Calculated properties

Sb migration by the vacancy mechanism in TiC (space group Fm-3m) (on Ti's site, paired with a vacancy of Ti, rich limits set by the pure elements or spontaneous vacancies, ignoring other compounds) was studied in optB86b-vdW on r2SCAN geometries (remark: the same calculation in r2SCAN missed its lab check; a lower path may be missing; diffusion in real samples may be far faster), where its diffusion activation energy at the equilibrium vacancy concentration under Ti-rich conditions equals 8.62 eV and its diffusion activation energy at the equilibrium vacancy concentration under C-rich conditions equals 7.76 eV.
Within r2SCAN on r2SCAN+rVV10 geometries, a C atom (in C6H10; bonded to 2 H and 2 C; one of 2 alike) of reacted 3-hexyne (turned into C7H13 (with CH3 from the slab, on Si)) on amorphous SiO$_{2}$ terminated with 2.1 OSiMe3 and 2.1 OH per nm² (surface coverage 0.69 nm⁻²) (remark: one small patch, and a learned potential made the glass; the surface is metastable, as it has a lower form; other products may be lower) is found to have a ground-state q$_{Bader}$(C) of 0.11 e, a Bader charge of C with the core hole (hole charge included) of -1.07 e and an increase in the adsorbate's Bader electron population with the core hole (an overestimate of the charge transfer) of 0.23.
the reaction Ru(CH3C(CH2)CC(CH2)CH3)(dmpd)* → Ru(dmpd)* + CH3C(CH2)CC(CH2)CH3* on Ru(10-11) (dmpd: 2,4-dimethylpentadienyl) was studied in optB88-vdW//rev-vdW-DF2 (remark: this method puts whole depositions too far uphill; close to its periodic image, so may depend on the cell's size), where its reaction energy with each species adsorbed separately equals -0.73 eV.
Within r2SCAN, substitutional La on the Hf site next to substitutional C on the O site in monoclinic hafnium oxide (space group P2$_{1}$/c, monoclinic) (O site, CN = 3 (Hf), d$_{avg}$ = 2.08 Å, M = 0 μB (q = +3), 1 μB (q = +2)) (remark: it has rearranged away from the named sites) is found to have a mass-weighted lattice relaxation ΔQ between the +3 and +2 charge states of 2.63 amu^½ Å and a maximum displacement of any atom between the q = +3 and q = +2 geometries of 0.18 Å.
Within r2SCAN, an O atom (bonded to 3 Ga; 3.03 Å from the defect) at an O vacancy holding two H (charge +2; as one H on metal and a hydroxyl; the missing O was bonded to 3 Ga; nearest metals Ga at 1.8 Å, Ga at 1.8 Å, Ga at 2.3 Å, Ga at 2.9 Å and Ga at 3.3 Å) in amorphous Ga2O3 (remark: not checked against measurements; a learned potential made the glass; without the cell's charged background, about 0.2 eV higher per unit of positive charge; with the core hole its sign may differ) is found to have an O 1s binding energy shift without final-state effects, relative to the O average in the defect-free film of -0.31 eV and an initial-state contribution to the O 1s binding energy shift, referenced to the same atom with no defect present of 0.18 eV.
Within PBEsol, the band of the rock of CH3 bonded to Si (mixed with the antisymmetric Si-C stretch of CH3 bonded to Si; the 2nd highest in wavenumber of 3 such; 2 modes per cell) at the reacting site after the step N-H* + SiMe3(NMe2) → N-SiMe3* + HNMe2 on GaN(10-10), with one NH2 on each top Ga and one H on each top N (1.0 nm² cell) (remark: not checked against measurements; another conformer than in r2SCAN+rVV10; the product may have lower forms; rough, from few k-points) is found to have a sum of the two in-plane components of the infrared intensity per cell of 92 km/mol.
Within RPBE//r2SCAN+rVV10, the reaction 1/2 F2(g) → F(surface) on F-covered Si(111) at 2.6 F atoms/nm², starting from the clean (2×2) reconstruction with adatoms and rest atoms (1.53 nm² surface cell) (remark: r2SCAN+rVV10 missed its lab check on metals; a rebuilt layer, which a real surface needn't reach) is found to have a coverage-averaged reaction energy, 0 → this coverage of -4.46 eV and a mean energy change of the reaction on going from 1.3 nm⁻² to this coverage of -4.56 eV.
Mn on Al's site at the As core of the 90° Shockley partial in aluminum arsenide (space group F$\bar{4}$3m, cubic) (Burgers vector 1/6⟨112⟩, line along ⟨110⟩, glide plane (111), core structure: glide set, with the double-period reconstruction, one defect per 16.1 Å of line) was studied in r2SCAN, where its distance between manganese and its closest atom in the bulk, charge -1 equals 2.51 Å, its q_Löwdin(Mn), bulk, defect charge -1 equals 1.09 e and its Hirshfeld μ(Mn), bulk site, charge state -1 equals 4.40 μ_B.
Within r2SCAN + defect scattering theory, a missing Al atom next to a C interstitial defect in Al$_{8}$Mo$_{3}$ (space group C2/m, monoclinic) (Al vacancy at the 4i site, nearest neighbor Mo at 2.55 Å, β = 101°) (remark: not checked against measurements; only the initial slope, as a whole at.% may add far less; may not be converged with the cell's size) is found to have an orientationally averaged specific residual resistivity (dilute limit) of 1640 μΩ cm per at.%, a specific residual resistivity along the a axis (dilute limit) of 1450 μΩ cm per at.%, a specific residual resistivity along the b axis (dilute limit) of 2340 μΩ cm per at.% and a Δρ$_{0}$,c per at.% in the dilute limit of 1280 μΩ cm per at.%.
SiH$_{3}$(ads) on Mo(321) with an initial acetylacetonate coverage of 1.8 per nm² (1.67 nm² cell, acac: acetylacetonate) was studied in RPBE//rev-vdW-DF2 (remark: the same calculation in rev-vdW-DF2 missed its lab check on clean surfaces; the layer has a lower arrangement that the search missed), where its ΔE$_{f}$ [SiH$_{4}$(g)/H$_{2}$(g) reference] equals -1.98 eV.
a shorted capacitor of tetragonal (P42/nmc) Hf0.5Zr0.5O2 (100) between Ta-ended TaN(111) electrodes (8 cation planes thick, ordered alloy, clamped to the polar phase's lattice, pseudocubic indices, fourfold axis in the plane along the polar phase's long axis, rock-salt TaN strained to fit the film, abrupt single-domain model) was studied in r2SCAN+rVV10 (remark: not checked against measurements; some inner layers became distorted; an electrode reconstructed; rough, as the potential in the film isn't linear), where its out-of-plane electric field strength in the film equals 0.3 MV/cm.
Within HSE06, F on O's site next to Ge on La's site in hexagonal La2O3 (space group P-3m1) (charge -1, spin 1/2, on the O site with 4 La at a mean 2.39 Å, about C1 symmetry, nucleus: O with 1 Ge at 1.99 Å and 5 La at 2.63 to 2.96 Å, 1.99 Å from the atom with the most spin) (remark: this charge is never the stable one) is found to have a p-orbital spin population in the atom's PAW sphere of 0.027 electrons.
A Ge atom (bonded to 1 H at 1.67 Å, 1 Si at 2.37 Å and 2 Ge at 2.41 Å; bonded to the added H; 0.9 Å into the Si0.5Ge0.5 from the interface) at interstitial H (charge +1; at the interface) in a stack of pseudomorphic Si0.5Ge0.5 on Si(001) was studied in HSE06 ΔSCF (remark: atoms' shifts narrowly missed their lab check; one small model of the interface), where its ΔBE(Ge 2p) vs. the interior average of defect-free Si$_{0.5}$Ge$_{0.5}$ equals 1.01 eV.
Within binary-encounter-Bethe (BEB) theory on Hartree-Fock orbitals with an ωB97M-V threshold, gaseous TiPh(OMe)3 (name: trimethoxo(phenyl)titanium) (remark: not checked against measurements) is found to have a σ$_{ion}$ (total, electron impact, 10 eV) of 0.633 Å², a σ$_{ion}$ (total, electron impact, 12 eV) of 1.56 Å², a σ$_{ion}$ (total, electron impact, 15 eV) of 4.08 Å², a σ$_{ion}$ (total, electron impact, 20 eV) of 9.52 Å², a σ$_{ion}$ (total, electron impact, 30 eV) of 18.4 Å² and a σ$_{ion}$ (total, electron impact, 50 eV) of 26.2 Å².
The reaction Si-Si + HCl → Si-Cl + H-Si of one molecule with one Si-Si bond in SiOₓ glass (x = 1.5, simulated as Si$_{44}$O$_{66}$) (at a 2.31 Å bond chosen as representative, where the Si under attack is bound to 1 O and 3 Si and the departing Si to 3 O and 1 Si, the latter's back bonds at 105°, 111° and 116° to the bond) was studied in PBE0-D3(BJ) on r2SCAN+rVV10 geometries (remark: the glass is a bond-switching model), where its calculated band gap E$_{g}$ at Γ of the pristine host (no molecule present) equals 4.58 eV, its calculated supercell band gap at Γ with the unreacted molecule nearby equals 4.63 eV, its calculated Γ-point band gap of the cell at the transition state equals 4.46 eV and its calculated Γ-point electronic gap of the cell in the reaction's final state equals 4.66 eV.
Within r2SCAN, Ge diffusing by the vacancy mechanism in pentatitanium trisilicide (space group P6$_{3}$/mcm, hexagonal) (Ge on an Ti site next to an Ti vacancy, the lowest-energy complex having Ge shifted to Si's site, μ limits set by elemental references or spontaneous vacancies, other phases excluded) (remark: this method missed its lab check; an upper bound; diffusion in real samples may be far faster) is found to have a diffusion activation energy at the equilibrium vacancy concentration under Ti-rich conditions of 4.97 eV and a diffusion activation energy at the equilibrium vacancy concentration under Si-rich conditions of 3.67 eV.
The reaction Al-O + NH3 → Al-NH2 + H-O of one molecule with one Al-O bond in LaAlO$_{3}$ in non-crystalline form (at one 1.78 Å bond of the attacked AlO4 unit, selected for low transition-state energy, the leaving O bound to 2 Al and 2 La at 99°, 109° and 136° from the bond) was studied in PBE0-D3(BJ) on r2SCAN+rVV10 geometries (remark: the same calculation in r2SCAN+rVV10 missed its lab check on reaction energies; a learned potential made the glass; other bonds change too; the search is unsure in glasses with a metal; includes a lasting rearrangement of the glass), where its ΔE$_{rxn}$ (vs. free molecule + empty glass, negative = favourable) equals 0.16 eV.
Within RPBE on rescaled r2SCAN geometries, one additional S atom incorporated in an amorphous Ta$_{36}$Si$_{14}$N$_{50}$ matrix (averaged over cells, excluding ZPE) (remark: not checked against measurements; a cell of the glass isn't fully settled; the settled glass's own saddles weren't calculated, which makes the barrier unsure; leaves out a cell with no converged saddle; for H in metallic glasses such barriers are mostly above the measured ones; a learned potential made the glass) is found to have a per-atom permeation barrier with respect to gaseous triplet S$_{2}$ of 2.65 eV.
Within r2SCAN+rVV10, an F atom (in a molecule with no bond to the surface; bonded to Cl) of intact adsorbed ClF3 on hydroxylated α-Al$_{2}$O$_{3}$(0001) slab carrying 15.3 bridging OH groups per square nanometer of surface (surface coverage 0.73 nm⁻²) is found to have a bond distance R(F–Cl) of 1.69 Å and a vertical position with respect to the top non-H surface atom prior to adsorption of 3.9 Å.
Within rev-vdW-DF2 on r2SCAN+rVV10 geometries, one Ar atom in Sc$_{2}$O$_{3}$ in non-crystalline form (most stable location in one simulation box, center-to-nearest-atom distance in undisturbed glass: 0.81 Å, shortest contact: Ar···O 2.64 Å) (remark: not checked against measurements; a learned potential made the glass; bonds of the glass change) is found to have an insertion energy (from the gas phase, negative when bound) of 2.23 eV.
An O atom (bonded to 3 In and 1 Zn; 3.94 Å from the defect) at interstitial H (charge -1; as a hydroxyl; nearest metals In at 2.5 Å, In at 2.6 Å, Zn at 2.6 Å, Zn at 2.7 Å and Zn at 2.7 Å) in amorphous multicomponent oxide with In, Ga and Zn cations in a mole ratio of 3:1:2 was studied in r2SCAN (remark: such values missed their lab check; a learned potential made the glass; metals trap two of the electrons, and in HSE06 such forms are almost never as stable as charge +1; includes a lasting rearrangement of the glass), where its NQCC C_Q for ¹⁷O equals -2.02 MHz and its η$_{Q}$ equals 0.62.
Within HSE06, substitutional Pd on the Ga site in GaAl$_{7}$N$_{8}$ (space group Cm, monoclinic) (atomically ordered alloy) (remark: less sure for a partly filled d or f shell; a charge may not be stable; the host's gap may be too narrow) is found to have a double donor level (2+/+) above E$_{v}$ of 0.16 eV and a double donor level (2+/+) below E$_{c}$ of 5.07 eV.
A Li interstitial defect next to substitutional Na on the Zn site in wurtzite zinc oxide (space group P6$_{3}$mc, hexagonal) (charge 0, atom: Li with 3 O at 1.87 to 1.94 Å, 1 Na at 2.41 Å and 5 Zn at 2.43 to 2.52 Å, part of the defect) was studied in HSE06 ΔSCF on r2SCAN geometries (remark: such values missed their lab check, which had only other elements), where its Li 1s binding energy minus that of lithium substituting for zinc in charge state -1 equals 2.08 eV.
An Ar interstitial defect in rock-salt lead selenide (space group Fm$\bar{3}$m, cubic) (at the chemical-potential limit giving the lowest formation energy, Δμ(Ar) = 0 eV (elemental reference)) was studied in r2SCAN+rVV10 with HSE06 band edges (remark: a lower state may be missing; not checked against measurements), where its defect formation energy ΔH$_{D}$,q (q = 0, E$_{F}$ = E$_{V}$) equals 3.00 eV and its defect formation energy E^f for a mid-gap Fermi level equals 3.00 eV.
The reaction Hf* + 4 F* + 2 Htfac(g) → Hf vacancy + HfF2(tfac)2(g) + 2 HF(g) (tfac = trifluoroacetylacetonate) at a top Hf atom (originally bonded to 6 F; already out on the surface, 6.3 Å from its lattice site) on fluorinated monoclinic HfO$_{2}$($\bar{1}$11) surface at a F coverage of 18.3 nm⁻² (surface: rebuilt, cell area: 1.31 nm²) was studied in r2SCAN+rVV10 (remark: this method missed its lab check on which materials etch; the surface has many rebuilt forms, and lower ones may exist; the surface is metastable, as it has a lower form), where its net reaction energy per atom removed equals 2.05 eV.
An ordered monolayer of the phosphonic acid C6H6F9O3P (R-PO(OH)2 → RPO3H* + ½ H2, R = 1H,1H,2H,2H-perfluorohexyl) on clean Ir(111) (areal density 2.24 nm⁻², 1-molecule supercell) was studied in optB88-vdW on rev-vdW-DF2 geometries (remark: not checked against measurements; noisy by about 0.05 eV), where its bare-surface work function Φ$_{0}$ equals 5.78 eV.
Within rev-vdW-DF2, the band of the O-H stretch of hydrogen-bonded OH bonded to Mo (one mode per cell) at the reacting site after the step O-MoO2Cl* + H2O → O-MoO2(OH)* + HCl (earlier: MoO2Cl2 binds at O-H and loses Cl as HCl) on amorphous InGaZnO$_{4}$ slab bearing 6.9 OH per square nanometer of surface (cell area 1.2 nm²) (remark: not checked against measurements; one small patch, and a learned potential made the glass; the product may have lower forms) is found to have an absolute IR intensity A per cell (E-field perpendicular to the surface) of 86 km/mol.
the aqueous cleavage of the Si-N bond of Si(NH2)2(OH)-NHSiH3 (a cluster model of silicon nitride) by F⁻ (1 further explicit water, etchant at 1 mol/L, associative path) was studied in PBE0-D3(BJ)/SMD//B3LYP-D4 (remark: this method missed its lab check; with so few waters the separated reactants lie too high, so the etchant seems too reactive), where its G$_{rel}$ of the reactant complex (RC) at 25 °C, with the infinitely separated reactants set to zero equals -5.6 kJ/mol, its ΔG of TS1 for Si-F bond formation at 25 °C with respect to the separate reactants equals 31.7 kJ/mol, its relative free energy ΔG of the adduct IM1 at 25 °C (separated reactants taken as zero) equals 11.0 kJ/mol, its ΔG of TS2 vs. separated reactants (H transfer, 25 °C) equals 43.4 kJ/mol, its free energy of intermediate 2 (an adduct) with respect to the isolated reactants at 25 °C equals 47.3 kJ/mol and its ΔG$_{PC}$ relative to isolated reactants (T = 25 °C) equals -9.6 kJ/mol.
Within LAK on r2SCAN geometries, an O atom (bonded to 1 Ga and 2 Zn; 2.73 Å from the defect) at an O vacancy with one H 2.2 Å away (charge -1; as H on metal; the missing O was bonded to 2 In and 1 Zn; the metals nearest to the vacant site are Zn at 1.7 Å, In at 2.0 Å, In at 2.4 Å, Zn at 2.9 Å and Ga at 3.5 Å) in amorphous In-Ga-Zn oxide (In:Ga:Zn = 2:1:2) (remark: such values missed their lab check; a learned potential made the glass; metals trap two of the electrons, and in HSE06 such forms are almost never as stable as charge +1) is found to have a NQCC C_Q for ¹⁷O of 3.48 MHz.
Within r2SCAN ΔSCF on r2SCAN+rVV10 geometries, an O atom (bonded to H and C, and to W of the surface) of intact adsorbed CF3COOH on clean W(110) (surface coverage 0.88 nm⁻²) (remark: its lab check passed, but had no case like this) is found to have an E$_{B}$(O 1s) (E$_{F}$ = 0, calibrated to one experimental line) of 533.52 eV.
Within r2SCAN+rVV10, the reaction O-H* + InEt2(hmds) → O-InEt2* + SiMe3(NHSiMe3) (first ligand exchange; hmds = bis(trimethylsilyl)amido) on bixbyite In$_{2}$O$_{3}$(111) with a bridging hydroxyl coverage of 3.4 OH/nm² (1.78 nm² surface cell) is found to have a difference in zero-point energy between the transition state and the adsorbed state of -0.13 eV, a ZPE correction to the transition state energy, referenced to the separated reactants of -0.09 eV, a ΔE$_{ZPE}$ of adsorption, prior to reaction of 0.04 eV and a change in zero-point energy from the separated reactants to the separated products of 0.03 eV.
Within r2SCAN+rVV10, one N2 molecule in SiOₓ glass (x = 1.75, simulated as Si$_{40}$O$_{70}$) (at one cell's bottleneck, in a ring of 7 Si and 6 O atoms, centred 2.38 Å from the nearest atom of the undisturbed glass, closest contact N to O 2.63 Å, at the transition state) (remark: the glass is a bond-switching model) is found to have a highest harmonic vibrational wavenumber of the guest in the rigid glass of 2490 cm-1, a 2nd largest harmonic wavenumber of the guest species with the host immobilized of 250 cm-1, a 3rd highest harmonic frequency from the guest-only partial Hessian of 240 cm-1, a harmonic wavenumber ν̃ of the 4th highest guest mode in a rigid glass matrix of 180 cm-1 and a harmonic wavenumber ν̃ of the 5th highest guest mode in a rigid glass matrix of 140 cm-1.